Computed values

intermetallic LaRhGa (space group P4/nmm) was studied in DFT (LDA), where its D(E) averaged from about 0.2 eV below to about 0.2 eV above E_F equals 0.778 states/eV per atom. Within BLYP, a (0001)-cut slab of intermetallic MgAg3 (about 7 Å thick, with zinc in place of the outermost silver) (remark: doubtful) is found to have a WF of 3.12 eV. Within r2SCAN+SOC, the (11-20) face of CaSb (calcium antimonide) (space group R3m) (9.7 Å thick) (remark: doubtful: it includes the strain energy of another functional's geometry) is found to have a surface energy γ of 0.75 J/m^2. YCuSe2 (yttrium copper selenide) (space group P2/m) was studied in PET-OMat-S (machine-learned potential), where its Voigt–Reuss–Hill shear modulus equals 27.85 GPa, its modulus of elasticity (Hill average) equals 71.00 GPa, its Poisson's ratio (Hill) equals 0.275, its polycrystalline P-wave velocity equals 4.027 km s⁻¹, its shear sound speed (polycrystalline) equals 2.244 km s⁻¹ and its Debye temperature from elastic constants equals 260.4 K. BaSrB2F10 (space group Imm2) was studied in hybrid DFT (HSE06), where its E_form equals -3.49 eV atom⁻¹. A 2D sheet of Bi2Sb4STe8 (space group Cm) (layer number N = 1) was studied in DFT (LDA), where its E_vac − E_CBM equals 4.70 eV. Within DFT (r2SCAN), the (010) face of CuCdGaS3 (copper cadmium gallium sulfide) (space group Cm) (7.7 Å thick) is found to have an ionization energy of 5.39 eV. Within optPBE-vdW, Cs2KMoBr3Cl3 (space group Fmm2) (remark: doubtful: the cell and its end members may not have kept one structure) is found to have a mixing energy relative to Cs2KMoBr6 and Cs2KMoCl6 in the Fm-3m structure of 3.281 meV/atom. The (110) surface of Pb4SnSeTe4 (space group I4mm) (9.5 Å film) was studied in DFT-PBEsol, where its ionization energy equals 4.37 eV. Within PET-MAD-S 1.6 (machine-learned potential), the (11-20) face of Mo2CSi (space group P-6m2) (8.9 Å thick) is found to have a surface energy γ of 2.75 J/m^2. The (010) surface of Sr2MgPt2Sn3 (space group Cm) (8.8 Å film) was studied in DFT (r2SCAN), where its mean nearest-neighbor separation equals 2.790 Å, its slab thickness between the outermost nuclei equals 7.179 Å and its closest atom–atom distance equals 2.641 Å. The (010) face of Sc3P2 (scandium phosphide) (space group Pnma) (7.5 Å thick) was studied in DFT-PBEsol, where its D(E) averaged from about 0.2 eV below to about 0.2 eV above E_F equals 0.932 states/eV per atom.